| Crystal | Symmetry | Case | Theory | Remark | IP [eV] |
|---|---|---|---|---|---|
| SnPbSeTe | P4/nmm | (100) surface, 4.4 Å film | HSE06 | - | 4.94 |
| W₂S₃Te | Pmc2₁ | sheet, 2L | LDA+SOC | doubtful | 4.13 |